AlTi4C2S in P-6m2 by r2SCAN meta-GGA → average DOS within approximately ±0.4 eV of the Fermi level 0.322 states/eV per atom
NbW2TiO8 in Pmm2, Pd substitutional on W (site 2 of 2), on 1 of 4 sublattice sites by r2SCAN meta-GGA (remark: doubtful: the average over energy may be far from the value at the Fermi level itself, and can even change the other way) → average DOS within approximately ±0.4 eV of the Fermi level 0.378 states/eV per atom